Simulation summary

tetragonal NiZnAl2 in #136, partner: Al(111)
functional: r²SCAN+rVV10
adhesion energy per unit area on Al(111) calculated with r2SCAN+rVV10: 2.33 J/m²